Computed values

With r²SCAN, we obtain for tetragonal Ba2Sb (No. 139) a net magnetic moment μ of 0.00 μB per atom.